Computed values

crystal  space group  method  computed smallest direct gap [eV]  experimental value
tetragonal WO3  P4/nmm, #129  AM05  0.412  WO3 (P21/c): smallest direct gap = 3.5 eV (direct optical gap, photoelectrochemical)